Q: What does r2SCAN on HSE06 geometries give for a defect pair of a C dopant on a N site and an O interstitial in beta-Si$_3$N$_4$ (charge +2, spin 1/2, on the N site with 3 Si at a mean 1.73 Å, about C1 symmetry, nucleus: Si with 4 N at 1.71 to 1.94 Å, 2.79 Å from the atom with the most spin) (remark: the isotropic part lacks core polarization)?
A: The A$_{iso}$(²⁹Si) is -62.2 MHz and the ²⁹Si dipolar hyperfine coupling T (A∥ = a$_{iso}$ + 2T) is -4.65 MHz.

Task: estimate the r²SCAN result for an O atom (bonded to 1 In and 2 Ga; 3.07 Å from the defect) at interstitial H (charge -1; as a hydroxyl; nearest metals Ga at 2.4 Å, In at 2.7 Å, In at 2.8 Å, Ga at 3.1 Å and Zn at 3.4 Å) in amorphous multicomponent oxide with In, Ga and Zn cations in a mole ratio of 1:3:2 (remark: not checked against measurements; a learned potential made the glass; metals trap two of the electrons, and in HSE06 such forms are almost never as stable as charge +1; without the cell's charged background, about 0.2 eV higher per unit of positive charge; with the core hole its sign may differ).
Answer: O 1s binding energy shift in the initial-state approximation, relative to the O mean in the pristine film 0.03 eV and initial-state contribution to the O 1s binding energy shift, referenced to the same atom with no defect present 0.00 eV

Q: What does optB88-vdW//rev-vdW-DF2 give for the reaction Ta(HN(CH3)2)(N(CH3)2)N* → Ta(N(CH3)2)N* + HN(CH3)2* on N-terminated ε-TaN(10-11) (remark: the same calculation in rev-vdW-DF2 missed its lab check)?
A: The energy barrier for the surface reaction from the adsorbed initial state is 1.30 eV.

Task: estimate the LDA result for rutile-type TiO$_2$ with 2 substitutional Al on the Ti sublattice and 1 vacancy on the O sublattice per 16-formula-unit cell (lowest arrangement found, (101) film at -1% biaxial strain, space group P1, the ideal rutile cell's axes) (remark: the same calculation in PBEsol on the r2SCAN+rVV10 structure missed its lab check; the rutile cell can't hold a distortion that may lower it; for one orientation of the dopants).
Answer: a-axis high-frequency permittivity ε$_∞$ 6.34, clamped-ion permittivity along the b axis 6.31 and c-axis electronic dielectric constant 7.70

Q: What does r²SCAN give for diffusion of the Cu self-interstitial along the metastable form of the coincidence interface of Al-terminated θ-CuAl2(001) with Ta-terminated WC-type TaN(0001) (matched at 3:15 surface cells, rotated by 15°, TaN strained by 0.1% and -3.7%) (remark: this method missed its lab check; an idealized interface; may depend on the cell's width; the clean interface may be only metastable)?
A: The E$_m$ along [010] is 0.77 eV, the E$_m$ along [$\bar{1}$00] is 0.77 eV, the lowest-direction migration energy relative to bulk is 0.03 eV and the migration barrier in the easiest direction minus the bulk's, plus the segregation energy is -1.06 eV.

Task: estimate the PBEsol + Boltzmann transport with a constant relaxation time result for Lu$_2$Pt [Pnma, orthorhombic] (r2SCAN structure, axes b < a < c) (remark: the same calculation in r2SCAN missed its lab check on Hall coefficients for a constant mean free path; a component's sign depends on the scattering that is assumed; so anisotropic that a polycrystal's value can lie far from the mean).
Answer: low-field Hall coefficient R$_0$ for H ∥ a at T = 295 K -1.22 ×10⁻¹⁰ m³/C, low-field Hall coefficient R$_0$ for H ∥ b at T = 295 K 1.91 ×10⁻¹⁰ m³/C, R$_H$ (ordinary, B → 0, B ∥ c, T = 295 K, negative if electron-like) -1.11 ×10⁻¹⁰ m³/C and orientation-averaged normal Hall coefficient at 295 K (low field, negative for n-type conduction) -0.143 ×10⁻¹⁰ m³/C

Q: What does PBEsol give for the band of the antisymmetric N-H stretch of NH2 bonded to Hf (one mode per cell) at the reacting site after the step O-HfCl3* + NH3 → O-HfCl2(NH2)* + HCl (earlier: HfCl4 binds at O-H and loses Cl as HCl) on SiO$_2$(101) (α-cristobalite, 4.9 single silanols/nm²) (1.6 nm² cell) (remark: the product may have lower forms)?
A: The mean length of the bonds involved in the stretch is 1.025 Å.

Task: estimate the r2SCAN+rVV10 result for a free-standing (101)-oriented anatase TiO$_2$ film (I41/amd, 2 cation layers thick) (bare) (remark: not checked against measurements; the k-mesh can miss a band edge).
Answer: E$_{ea}$ relative to the bulk conduction-band edge (mean of both sides) 4.99 eV

Task: estimate the PBEsol + Boltzmann transport with a constant relaxation time result for Pd16S7 [I-43m] (r2SCAN structure) (remark: the same calculation in r2SCAN missed its lab check on Hall coefficients for a constant mean free path).
Answer: ordinary Hall effect (OHE) coefficient at 295 K (weak field, negative for electrons) 14.7 ×10⁻¹⁰ m³/C

Q: What does rev-vdW-DF2 give for the reaction Hf(N(CH3)2)N* → Hf(N(CH3)2)* + N* on Hf/N-terminated HfN(100) (remark: this method puts whole depositions too far uphill; the program warned about an electronic state)?
A: The reaction energy for separately adsorbed reactants and products is 2.80 eV.

Q: What does scalar-relativistic MP2 give for an isolated neutral Ni–Sn atom pair (lowest electronic state found, relative to the separate atoms) (remark: not checked against measurements)?
A: The pair interaction energy at an interatomic distance of 1.4 Å is 21.61 eV.

Q: What does HSE06 give for interstitial C in zinc-blende SiGe [F-43m] (an ordered alloy, charge +1, spin 1/2, about C2v symmetry, nucleus: Si with 4 Ge at 2.38 to 2.40 Å, 6.94 Å from the atom with the most spin, mean of 4 alike) (remark: sensitive to the k-mesh; the isotropic part lacks core polarization)?
A: The weakest principal silicon-29 hyperfine coupling is -3.62 MHz, the intermediate-magnitude principal value of the ²⁹Si hyperfine tensor is -3.77 MHz and the largest-magnitude principal component of A(²⁹Si) is -4.22 MHz.

Task: estimate the ωB97X-D3(BJ) result for gaseous SiH2.
Answer: total dipole moment 0.27 D

Q: What does HSE06 ΔSCF on r2SCAN geometries give for Ca on Sn's site in rutile SnO2 [P42/mnm] (charge -2, atom: O with 2 Sn at 1.97 to 1.99 Å and 1 Ca at 2.25 Å, 2.2 Å from the defect) (remark: such values missed their lab check)?
A: The O 1s BE shift vs. pristine crystal is -1.64 eV.

Task: estimate the r²SCAN result for wurtzite AlN with B on 8.33% of the cation sites and Gd on 8.33% of the cation sites (stress-free, one quasi-random Al40B4Gd4N48 cell, single domain) (remark: not checked against measurements).
Answer: stiffness tensor element c$_{11}$ 331 GPa, stiffness tensor element c$_{12}$ 127 GPa, stiffness tensor element c$_{13}$ 117 GPa, stiffness tensor element c$_{33}$ 326 GPa and stiffness tensor element c$_{44}$ 101 GPa

Task: estimate the HSE06 result for an O vacancy near the amorphous-Al$_2$O$_3$/bixbyite-In$_2$O$_3$(001) interface (7.3 Å into the bixbyite In2O3 from interface 1, at a site bonded to 4 In) (remark: one site in one model; one charge is only metastable; this method missed its lab check).
Answer: vertical level above valence band of bixbyite In2O3 (charge +1 to 0) 3.12 eV, energy gained by relaxing the defect in charge state 0 from the geometry of charge state +1 0.40 eV, vertical level above valence band of bixbyite In2O3 (charge 0 to +1) 2.01 eV, energy gained by relaxing the defect in charge state +1 from the geometry of charge state 0 0.72 eV and mass-weighted distortion ΔQ (+1/0) 4.0 amu^½ Å